unpassivated germanium (100) in the p(2×2) tilted-dimer structure, surface Ge atom (bonded to 3 Ge, and to Cl of the adsorbate; 0.6 Å below the adsorbate-free surface's top heavy atom) beside intact adsorbed HfCl4, θ = 0.78 nm⁻² by r2SCAN ΔSCF on r2SCAN+rVV10 geometries (remark: its lab check passed, but had no case like this; a 3p hole stands in for the 3d one) => core-level Ge 3d5/2 binding energy (from the vacuum level of the adsorbate-free surface, calibrated to one measured line) 34.25 eV, core-level Ge 3d5/2 binding-energy shift (relative to the substrate's own line) 0.45 eV, initial-state part of the Ge 3d5/2 shift (relative to the substrate's own line) 0.41 eV, final-state (screening) part of the Ge 3d5/2 shift (relative to the substrate's own line) 0.04 eV